Calculated properties

Formula, Space group, Functional, Result
CeBaI₂Br₂, C2/c, r²SCAN+U, mean Bader effective charge Q_B of Ba 1.55 e; mean Bader effective charge Q_B of Ce 1.45 e; mean Bader effective charge Q_B of I -0.72 e; mean Bader effective charge Q_B of Br -0.78 e
CdCaSi₂O₆, P1̄, DFT-r2SCAN, m* of holes at 26° from the a-axis 2.3 m_e; effective hole mass 17° away from the [11̄1] direction 7.7 m_e; hole effective mass at 24° from the normal to the ac plane 11 m_e
ScAu₈Zn₂ intermetallic, C2/m, DFT-r2SCAN, 450 nm reflectance 61 %; 550 nm reflectance 66 %; 633 nm reflectance 70 %; 650 nm reflectance 70 %
Zr₆ON₅, C2/m, DFT-r2SCAN, calculated E_gap 0.00 eV
ScTiCoRh intermetallic, P4mm, DFT-r2SCAN, "optical dielectric constant (real part, 633 nm) 6.4; imaginary part of the dielectric function at 633 nm 17"
NiAu₆Zn₂ intermetallic, C2/m, DFT-r2SCAN, resistivity–mean free path product along the worst axis 20.6 ×10⁻¹⁶ Ω m²
NbRhPd₂ intermetallic, P4/mmm, DFT-r2SCAN, 450 nm reflectance 65 %; 550 nm reflectance 65 %; 633 nm reflectance 64 %; 650 nm reflectance 64 %
Mn₇P₄ (manganese phosphide), P6̄m2, DFT-r2SCAN, ΔH_f -0.53 eV per atom
BaTi₄Te₈ (barium titanium telluride), R3̄m, r²SCAN+rVV10, incompressibility 28 GPa
LuNpO₄ (lutetium neptunium oxide), R3̄m, DFT-r2SCAN, "DOS effective mass m_d* of the conduction band 5.4 m_e; effective conduction band density of states (300 K) 3.2e+20 cm^-3; E(next same-spin CB) − E(lowest CB) 0.06 eV; absolute energy difference between the majority- and minority-spin conduction band edges 0.58 eV; hole effective mass m_h* 2.1 m_e; m*_DOS,h 1.4 m_e"
SrMg₅Bi₄ intermetallic, P3̄m1, r²SCAN+rVV10, calculated E_gap 0.57 eV
InGaS3, P61, r²SCAN shifted to the HSE06 gap, refractive index perpendicular to the c axis at 589 nm 2.47; refractive index at 589 nm for light polarized along c 2.45
NH₄VO(PO₄)·H₂O, P2₁, DFT-HSE06, calculated minimum direct energy gap 4.01 eV
La₂YSi₂ (lanthanum yttrium silicide), P4/mbm, DFT-r2SCAN, unscreened free-carrier plasma energy ħω_p 1.57 eV; minimum unscreened plasma energy over polarizations 1.50 eV; ħω of the lowest plasmon 13.48 eV; total solar absorptance of an opaque surface 48 %; VLT (10 nm film) 24 %; spectral width of the hyperbolic regime 0.00 eV
CaLa7Y4, P-1, DFT-r2SCAN, Fermi-level density of states 1.05 per eV per atom
Y₂RhAgGa₄ intermetallic, Amm2, DFT-r2SCAN, volume 18.6 Å^3/atom